Simulation summary

DFT (PBE) gives ordered Si2Sn0.5Ge0.5C (Pm) (3 + 3 superlattice) an average distance from Ge to its 3 nearest neighbors of 2.108 angstrom and an average distance from Sn to its 3 nearest neighbors of 2.224 angstrom.